Calculated properties

DFT-r2SCAN run on ordered Mg0.75Zn0.25Se (I-42m) finished: hydrogenic donor ionization energy ED = 56.0 meV, donor Bohr radius = 17.6 Å, static permittivity εs in the screened Coulomb potential of a point charge = 7.3
DFT-r2SCAN run on chalcopyrite BeP2Sn finished: hydrogenic donor ionization energy ED = 44.7 meV, donor Bohr radius = 13.1 Å, static permittivity εs in the screened Coulomb potential of a point charge = 11.7
r²SCAN+rVV10 run on ordered Mg0.75Zn0.25Te (P-4m2) finished: hydrogenic donor ionization energy ED = 46.3 meV, donor Bohr radius = 19.5 Å, static permittivity εs in the screened Coulomb potential of a point charge = 8.0
DFT-r2SCAN run on As25Ga27N2 (P1) finished: hydrogenic donor ionization energy ED = 3.2 meV, donor Bohr radius = 152.5 Å, static permittivity εs in the screened Coulomb potential of a point charge = 14.7
r²SCAN+rVV10 run on W7MoSe16 (P-6m2) finished: hydrogenic donor ionization energy ED = 72.4 meV, donor Bohr radius = 8.7 Å, static permittivity εs in the screened Coulomb potential of a point charge = 11.4
r²SCAN+rVV10 run on Ba2Bi2Ca2S (I4/mmm) finished: hydrogenic donor ionization energy ED = 8.3 meV, donor Bohr radius = 36.4 Å, static permittivity εs in the screened Coulomb potential of a point charge = 23.3
DFT-r2SCAN run on BaN2Si (Cmce) finished: hydrogenic donor ionization energy ED = 77.5 meV, donor Bohr radius = 6.3 Å, static permittivity εs in the screened Coulomb potential of a point charge = 15.2
DFT-r2SCAN run on ordered Hg0.2Zn0.8Se0.8S0.2 (Imm2) finished: hydrogenic donor ionization energy ED = 12.9 meV, donor Bohr radius = 48.9 Å, static permittivity εs in the screened Coulomb potential of a point charge = 11.4
DFT-r2SCAN run on In6O12W (R-3) finished: hydrogenic donor ionization energy ED = 4.2 meV, donor Bohr radius = 51.9 Å, static permittivity εs in the screened Coulomb potential of a point charge = 33.6
DFT-r2SCAN run on O12TeY6 (R-3) finished: hydrogenic donor ionization energy ED = 98.3 meV, donor Bohr radius = 5.38 Å, static permittivity εs in the screened Coulomb potential of a point charge = 14.0
DFT-r2SCAN run on N3ScW (R3c) finished: hydrogenic donor ionization energy ED = 3.3 meV, donor Bohr radius = 37.2 Å, static permittivity εs in the screened Coulomb potential of a point charge = 59.4
DFT-r2SCAN run on AgCuCdSiS4 (I-4) finished: hydrogenic donor ionization energy ED = 35.1 meV, donor Bohr radius = 21.8 Å, static permittivity εs in the screened Coulomb potential of a point charge = 9.4
r²SCAN+rVV10 run on In2Mg3Se6 (R3) finished: hydrogenic donor ionization energy ED = 42.0 meV, donor Bohr radius = 20.4 Å, static permittivity εs in the screened Coulomb potential of a point charge = 8.4
r²SCAN+rVV10 run on ordered ZnSe0.5S0.5 (P-4m2) finished: hydrogenic donor ionization energy ED = 30.3 meV, donor Bohr radius = 26.7 Å, static permittivity εs in the screened Coulomb potential of a point charge = 8.9
DFT-r2SCAN run on Ge7N10Ra (Pc) finished: hydrogenic donor ionization energy ED = 23.5 meV, donor Bohr radius = 21.8 Å, static permittivity εs in the screened Coulomb potential of a point charge = 14.3
DFT-r2SCAN run on As26Ga27N (P1) finished: hydrogenic donor ionization energy ED = 3.7 meV, donor Bohr radius = 138.5 Å, static permittivity εs in the screened Coulomb potential of a point charge = 14.1
r²SCAN+rVV10 run on B3 BeTe finished: hydrogenic donor ionization energy ED = 91.3 meV, donor Bohr radius = 9.4 Å, static permittivity εs in the screened Coulomb potential of a point charge = 8.2
DFT-r2SCAN run on monoclinic Cu2S3Si (Cc) finished: hydrogenic donor ionization energy ED = 44.3 meV, donor Bohr radius = 16.7 Å, static permittivity εs in the screened Coulomb potential of a point charge = 9.7
DFT-r2SCAN run on Ba4Sb2O9 (P63/m) finished: hydrogenic donor ionization energy ED = 42.4 meV, donor Bohr radius = 11.5 Å, static permittivity εs in the screened Coulomb potential of a point charge = 15.0
DFT-r2SCAN run on BCsO2 (R-3c) finished: hydrogenic donor ionization energy ED = 245.21 meV, donor Bohr radius = 4.8 Å, static permittivity εs in the screened Coulomb potential of a point charge = 7.5
DFT-r2SCAN run on ordered Cd0.75Zn0.25S (P-43m) finished: hydrogenic donor ionization energy ED = 29.9 meV, donor Bohr radius = 26.6 Å, static permittivity εs in the screened Coulomb potential of a point charge = 9.0
DFT-r2SCAN run on Hg2Na2Se3 (C2/c) finished: hydrogenic donor ionization energy ED = 4.0 meV, donor Bohr radius = 80.2 Å, static permittivity εs in the screened Coulomb potential of a point charge = 22.5
r²SCAN+rVV10 run on ordered CdSe0.5S0.5 (P3m1) finished: hydrogenic donor ionization energy ED = 21.7 meV, donor Bohr radius = 35.9 Å, static permittivity εs in the screened Coulomb potential of a point charge = 9.2
DFT-r2SCAN run on CdMg2S3 (Cmc21) finished: hydrogenic donor ionization energy ED = 84.4 meV, donor Bohr radius = 12.1 Å, static permittivity εs in the screened Coulomb potential of a point charge = 7.1